First-principles data

| Compound | Space group | System | Functional | Remark | Result | measured |
|---|---|---|---|---|---|---|
| NiRu2Si2 | Pmma | - | MACE-MPA-0 (machine-learned potential) | - | G_VRH 64.74 GPa; Hill-averaged Young's modulus 178.0 GPa; max. Γ phonon freq. (computed cell) 385.2 cm-1; Voigt-Reuss-Hill Poisson ratio ν_VRH 0.375; polycrystalline longitudinal sound velocity 6.485 km/s; transverse elastic wave velocity in the polycrystal 2.900 km/s | - |
| Ca2 La1 O6 Ta1 | C2/m | - | SevenNet-0 (machine-learned potential) | without LO-TO splitting | maximum zone-center phonon frequency (no LO-TO splitting) 734 cm-1 | - |
| S4 Ta1 Tl3 | I4̄3m | Hg on the Tl site, substitution level 1/12 | B1WC | - | calculated max. energy gap near E_F 1.348 eV; calculated electronic gap between occupied and empty levels 0.920 eV; total spin magnetic moment of the cell 1 μB; largest local magnetic moment (spin contribution) 0.322 μB | undoped S4 Ta1 Tl3 (I-43m): optical gap 2.6 eV (optical transmittance edge) |
| (100)-oriented As1 Ba2 Bi1 Cd1 surface | Cmc2₁ | thickness t = 9.4 Å | BLYP | - | electron affinity 2.74 eV | - |